Computed values

crystal  system  method  IP [eV]
NbS2Br2  nanosheet  r2SCAN+D3(BJ)-ATM  5.9